Within r²SCAN, tetragonal MgPd2In3 in P-4m2 is found to have a volume of 21 Å³ per atom.